Computed values

r²SCAN run on In8CuCa2 (P4/mmm, #123) finished: free-carrier plasma energy without interband screening = 5.98 eV, smallest eigenvalue of the unscreened plasma frequency tensor = 5.15 eV, lowest plasmon energy = 11.54 eV, plasmonic FOM (−Re ε/Im ε) at 633 nm = 1.3, solar absorptance at zero transmittance = 21 %, luminous transmittance T_lum for a 10 nm thin film = 20 %
r²SCAN run on Sn2ZnMg2Y (Pmc21, #26) finished: volume = 23 Å3/atom